Computed values

DFT-HSE06 gives Ru on Al's site in α-Al2O3 (space group R-3c) (charge -2, spin 1/2, about C1 symmetry, nucleus: Ru with 6 O at 2.10 to 2.30 Å, part of the defect and with the most spin) (remark: transition-metal guests' couplings missed their lab check; this charge is never the stable one; the orbital term is left out, and may be large) a ¹⁰¹Ru A-tensor principal component (smallest in magnitude) of -15.6 MHz, an intermediate-magnitude principal value of the ¹⁰¹Ru hyperfine tensor of 91.3 MHz, a principal component of the ruthenium-101 hyperfine interaction with the greatest magnitude of 94.4 MHz and a core-polarization part of the isotropic ¹⁰¹Ru hyperfine coupling of 21.2 MHz.